Simulation summary

| Crystal | System | Theory | Substitution energy E$_{sub}$ [eV] |
|---|---|---|---|
| rocksalt ZrN | substitutional Ta impurity at the Zr site (TaZr), 1 out of 27 | PET-OMat-S (machine-learned potential) | 1.8 |